DFT results

## cubic intermetallic TmNi4Au in No. 216, (100) surface plane, terminated by a half layer of Au over 2 Ni
DFT (r2SCAN) results
vertical relaxation of surface gold (negative towards the centre of the slab): -0.22 angstrom

## tetragonal intermetallic ScAu2 in No. 139, (110) surface plane, terminated by ScAu2 over ScAu2
DFT (r2SCAN) results
vertical relaxation of surface scandium (negative towards the centre of the slab): -0.01 angstrom
vertical relaxation of surface gold (negative towards the centre of the slab): -0.03 angstrom

## monoclinic Ag2HgSiSe2S2 in No. 5, (100) surface plane, terminated by a half layer of Ag over Se
DFT (r2SCAN) results
vertical relaxation of surface silver (negative towards the centre of the slab): -1.21 angstrom

## hexagonal Fe2BP3O12 in No. 176, (0001) surface plane, terminated by Fe over 3 O
r2SCAN+U results
vertical relaxation of surface iron (negative towards the centre of the slab): -0.68 angstrom

## BaMnO2Se in Cmcm, (131) surface, ending in MnO over O
DFT (r2SCAN) results
vertical relaxation of surface oxygen (negative towards the centre of the slab): -0.34 angstrom
vertical relaxation of surface manganese (negative towards the centre of the slab): -0.68 angstrom

## MnPd7 in Cmmm, (110) surface, ending in half a plane of Pd over Pd, Pd, Pd and Mn
DFT (r2SCAN) results
vertical relaxation of surface palladium (negative towards the centre of the slab): -0.20 angstrom

## monoclinic Ca2FeN2 (calcium iron nitride) in No. 12, (20-1) surface plane, terminated by Ca over CaN2
DFT (r2SCAN) results
vertical relaxation of surface calcium (negative towards the centre of the slab): 0.06 angstrom

## tetragonal MgNiO2 (magnesium nickel oxide) in No. 123, (110) surface plane, terminated by MgNiO2 over MgNiO2
r2SCAN+U results
vertical relaxation of surface nickel (negative towards the centre of the slab): -0.04 angstrom
vertical relaxation of surface oxygen (negative towards the centre of the slab): 0.01 angstrom
vertical relaxation of surface magnesium (negative towards the centre of the slab): -0.03 angstrom

## MnMo2F12 in P-1, (001) surface, ending in F over F and F
r2SCAN+U+rVV10 results
vertical relaxation of surface fluorine (negative towards the centre of the slab): 0.01 angstrom

## trigonal Cs2HfF6 (cesium hafnium fluoride) in No. 164, (0001) surface plane, terminated by Cs over 3 F
DFT (r2SCAN) results
vertical relaxation of surface cesium (negative towards the centre of the slab): -0.16 angstrom

## orthorhombic K2Na(CO3)(HCO3)·2H2O in No. 62, (001) surface plane, terminated by H over 2 O
r2SCAN+rVV10 results
vertical relaxation of surface hydrogen (negative towards the centre of the slab): 0.43 angstrom

## orthorhombic Mg2GaVN4 (magnesium gallium vanadium nitride) in No. 31, (110) surface plane, terminated by Ga over N
DFT (r2SCAN) results
vertical relaxation of surface gallium (negative towards the centre of the slab): -0.35 angstrom

## YPd in Cmcm, (110) surface, ending in Pd over Y
DFT (r2SCAN) results
vertical relaxation of surface palladium (negative towards the centre of the slab): -0.24 angstrom

## hexagonal La3MnGaS7 (lanthanum manganese gallium sulfide) in No. 173, (10-10) surface plane, terminated by S over S and La
DFT (r2SCAN) results
vertical relaxation of surface sulfur (negative towards the centre of the slab): -0.12 angstrom

## tetragonal NbVO5 (niobium vanadium oxide) in No. 129, (102) surface plane, terminated by O (out of VO3) over O, a half layer of O, Nb, VO3, O, VO2 (out of VO3) and Nb
DFT (r2SCAN) results
vertical relaxation of surface oxygen (negative towards the centre of the slab): 0.05 angstrom

## tetragonal intermetallic CaLaMgZn in No. 99, (100) surface plane, terminated by a half layer of MgZn over CaLa
DFT (r2SCAN) results
vertical relaxation of surface magnesium (negative towards the centre of the slab): 0.16 angstrom
vertical relaxation of surface zinc (negative towards the centre of the slab): -0.20 angstrom

## Ta3Te2 in I4/mmm, (001) surface, ending in Te over Ta
r2SCAN+rVV10 results
vertical relaxation of surface tellurium (negative towards the centre of the slab): 0.01 angstrom

## trigonal In2Te (indium telluride) in No. 164, (10-10) surface plane, terminated by In over Te
r2SCAN+rVV10 results
vertical relaxation of surface indium (negative towards the centre of the slab): -0.06 angstrom

## orthorhombic PuRuB2 (plutonium ruthenium boride) in No. 62, (100) surface plane, terminated by Ru over 2 B
DFT (r2SCAN) results
vertical relaxation of surface ruthenium (negative towards the centre of the slab): -0.20 angstrom

## orthorhombic AuSnIrS3 (gold tin iridium sulfide) in No. 63, (001) surface plane, terminated by a half layer of AuSnS over S
DFT (r2SCAN) results
vertical relaxation of surface gold (negative towards the centre of the slab): -0.58 angstrom
vertical relaxation of surface tin (negative towards the centre of the slab): -0.34 angstrom
vertical relaxation of surface sulfur (negative towards the centre of the slab): 0.02 angstrom

## cubic Sr2NiO4 (strontium nickel oxide) in No. 227, (100) surface plane, terminated by a half layer of Sr over 2 O
DFT (r2SCAN) results
vertical relaxation of surface strontium (negative towards the centre of the slab): -0.53 angstrom

## monoclinic Mg3Ta2O8 (magnesium tantalum oxide) in No. 15, (110) surface plane, terminated by 2 O over Mg
DFT (r2SCAN) results
vertical relaxation of surface oxygen (negative towards the centre of the slab): -0.15 angstrom

## orthorhombic YCo3P2 (yttrium cobalt phosphide) in No. 59, (001) surface plane, terminated by Y over 2 Co
DFT (r2SCAN) results
vertical relaxation of surface yttrium (negative towards the centre of the slab): -0.19 angstrom

## rhombohedral Zr3ON in No. 148, (10-10) surface plane, terminated by a half layer of Zr3ON over Zr3ON
DFT (r2SCAN) results
vertical relaxation of surface zirconium (negative towards the centre of the slab): -0.13 angstrom
vertical relaxation of surface nitrogen (negative towards the centre of the slab): -0.13 angstrom
vertical relaxation of surface oxygen (negative towards the centre of the slab): -0.11 angstrom

## trigonal LaPdSbO6 in No. 163, (0001) surface plane, terminated by a half layer of La over 3 O
DFT (r2SCAN) results
vertical relaxation of surface lanthanum (negative towards the centre of the slab): -0.59 angstrom

## filled β-Mn-type Mo3Pd2N, (100) surface plane, terminated by Mo over Pd
DFT (r2SCAN) results
vertical relaxation of surface molybdenum (negative towards the centre of the slab): -0.27 angstrom

## monoclinic double perovskite Sr2NiTeO6, (110) surface plane, terminated by a half layer of Ni over O
r2SCAN+U results
vertical relaxation of surface nickel (negative towards the centre of the slab): -0.58 angstrom

## triclinic Ga3AlO6 (gallium aluminum oxide) in No. 2, (010) surface plane, terminated by 2 O over GaAlO2
DFT (r2SCAN) results
vertical relaxation of surface oxygen (negative towards the centre of the slab): -0.03 angstrom

## YWB4 in Pbam, (010) surface, ending in B over B and Y
DFT (r2SCAN) results
vertical relaxation of surface boron (negative towards the centre of the slab): -0.16 angstrom

## VAu2 in Immm, (011) surface, ending in half a plane of V over Au
DFT (r2SCAN) results
vertical relaxation of surface vanadium (negative towards the centre of the slab): -0.33 angstrom

## orthorhombic intermetallic HoCoGa in No. 62, (101) surface plane, terminated by Ho over Ga
DFT (r2SCAN) results
vertical relaxation of surface holmium (negative towards the centre of the slab): -0.12 angstrom

## RbMnF4·H2O in C2/c, (11-1) surface, ending in H over Rb
r2SCAN+U results
vertical relaxation of surface hydrogen (negative towards the centre of the slab): 0.10 angstrom